- Sr2Rh4NiSn3 (space group P-4m2, no. 115): DFT (PBEsol) volume 20.5 Å³/atom
- Sc9Al3N2 (space group P-3m1, no. 164), -1.5% (0001) biaxial strain: DFT (PBEsol) volume 17.7 Å³/atom